## Ni<sub>31</sub>In [I4/mmm, no. 139]
r²SCAN results
V/N: 10.8 Å³ per atom

## Ca<sub>2</sub>Rh<sub>3</sub>As<sub>3</sub> [Immm, no. 71]
r²SCAN results
ρ: 6.80 g cm⁻³
signed distance to the hull of all other phases (positive above): 43 meV/atom
energy of cohesion: 4.54 eV per atom
DOS at E<sub>F</sub>: 0.33 per eV per atom

## LuBi<sub>3</sub>Nb<sub>12</sub>O<sub>36</sub> [Cm, no. 8]
r²SCANh results
E<sub>f</sub>: -2.73 eV per atom

## TaAlGe [Fdd2, no. 43]
r²SCAN results
net magnetic moment μ: 0.00 μ_B/atom

## Sr2Au6Zn3 [R-3c], (11-26) surface
r²SCAN results
r2SCAN E<sub>ads</sub>(H<sub>2</sub>O, molecular): -0.79 eV

## monoclinic HfO2 [P21/c]
DD-RSH-CAM with spin-orbit coupling results
calculated electronic band gap: 6.77 eV
experiment: band gap 5.7 eV (monoclinic)

## β-PrZnPO [R-3m]
r²SCAN results
E<sub>f</sub>: -2.00 eV per atom

## AgGa<sub>3</sub>As<sub>2</sub>Te<sub>2</sub> [P-4m2, no. 115], (001)-oriented surface
r²SCAN+rVV10 results
remark: may be polar
surface energy γ: 0.96 J/m^2

## Ca<sub>5</sub>Nb<sub>4</sub>O<sub>15</sub> [P-3m1, no. 164], (10-13)-oriented surface
r²SCAN+rVV10 results
ionization potential: 6.05 eV

## MnHfBr<sub>6</sub> [P-31c, no. 163]
HSE06 results
calculated electronic band gap: 3.82 eV

## NdY3Mo8O30 [P1]
HSE06 results
remark: 4f levels left out
calculated electronic band gap: 4.95 eV

## Sr<sub>2</sub>Mn<sub>3</sub>O<sub>8</sub> [R-3m, no. 166]
r²SCAN results
shear modulus of elasticity: 58 GPa
elastic modulus (E): 151 GPa

## AgIn2I3 [Pnma], (115) surface
r²SCAN+rVV10 results
remark: perhaps lowered by a distortion
surface energy γ: 0.24 J/m^2

## ordered Mg<sub>0.4</sub>Cd<sub>0.2</sub>Zn<sub>0.4</sub>S [Cm, no. 8]
HSE06 results
calculated electronic band gap: 3.60 eV

## NASICON-type NaTi<sub>2</sub>(AsO<sub>4</sub>)<sub>3</sub>
r²SCAN results
calculated direct band gap: 2.98 eV

## YZr<sub>2</sub>Ga [P4/mmm, no. 123]
r²SCAN results
E<sub>f</sub>: -0.22 eV per atom

## V3AsO [Cmcm], (130) surface
r²SCAN results
work function: 3.81 eV

## Fe<sub>12</sub>GaSi<sub>3</sub> [R-3m, no. 166]
r²SCAN results
maximum magnetic moment on an individual atom: 2.66 μ_B
saturation magnetic polarisation J<sub>s</sub>: 1.75 T
magnitude of the spin polarisation P at the Fermi energy: 45 %
energy change from FM to the most stable non-FM ordering: 60 meV per magnetic atom

## NaMg<sub>4</sub>P<sub>3</sub> [R-3m, no. 166], H interstitial
r²SCAN results
remark: in a cell of 24 atoms
change in cell volume induced by one extra hydrogen atom: 2.8 Å³

## Fe<sub>3</sub>CoAl [R-3m, no. 166]
r²SCAN results
net magnetic moment μ: 1.80 μ_B/atom

## Y3AgS [Pnma]
r²SCAN results
V/N: 25.8 Å³ per atom

## Ba2Zn(PO4)2 [C2/m]
HSE06 results
calculated direct band gap: 5.70 eV

## BaHf<sub>4</sub>Se<sub>8</sub> [R-3m, no. 166]
r²SCAN+rVV10 results
net magnetic moment μ: 0.00 μ_B/atom

## MgCd4O5 [I-4], (210) surface
r²SCAN results
surface energy γ: 1.02 J/m^2